crystal  space group  measured  method  remark  result
PbSe  F-43m  PbSe (clausthalite, Fm-3m): formation enthalpy = -103.2 kJ/mol, or -0.53472 eV/atom (298 K)  r2SCAN+rVV10  doubtful: it includes the strain energy of another functional's geometry  heat of formation -0.4 eV atom⁻¹
15R-SiC  R3m  SiC (6H, P63mc): hole mass = 1 m_e (single overall value)  GFN1-xTB (tight binding)  -  m_h* (harmonic average over directions) 1.035 m_e
WC-type vanadium nitride  -  VN (Fm-3m): density = 6.13 g/cm³ (298 K)  PBEsol  -  lattice constant a 2.719 Å; lattice constant c 2.631 Å; crystallographic density D_x 6.400 g/cm^3; mean distance to the closest neighbouring atom 2.048 Å
tetragonal PtMn  P4/mmm  -  RPBE  -  net magnetic moment μ 0.0 Bohr magnetons per atom